Computed values

Crystal; System; Functional; Remark; Critical defect concentration for a 10% drop in κL at 300 K [cm⁻³]
cubic indium sesquioxide; molybdenum at the indium position, C2-symmetric In site, charge +2, 1 unpaired electron, no free-carrier scattering; PBEsol (partly with r²SCAN force constants) + T-matrix and Boltzmann transport; "the same calculation in r2SCAN missed its lab check on dopants that give free carriers; the defect's scattering is probably a little low; leaves out scattering by the defect's spin or reorientation; the force constants are rough; sensitive to a small gap between the defect's levels"; 7.8e+19